clean (100) surface of TiN, surface Ti atom (bonded to 5 N; 0.2 Å below the surface's top heavy atom; one of 13 alike)
functional: RPBE ΔSCF on r²SCAN+rVV10 geometries
remark: its lab check passed, but had no case like this; its calibration, in a metal, may not carry over
Fermi-referenced Ti 2p3/2 XPS binding energy calibrated to a single measured peak: 454.79 eV

bare C54-TiSi2(001), surface Ti atom (bonded to 8 Si, and to O of the adsorbate; level with the adsorbate-free surface's top heavy atom) beside intact adsorbed MeOH, coverage 0.64 per nm²
functional: PBEsol ΔSCF on r²SCAN+rVV10 geometries
remark: its lab check passed, but had no case like this; the thin slab distorts; the surface is metastable, as it has a lower form; its calibration, in a metal, may not carry over
Fermi-referenced Ti 2p3/2 XPS binding energy calibrated to a single measured peak: 453.98 eV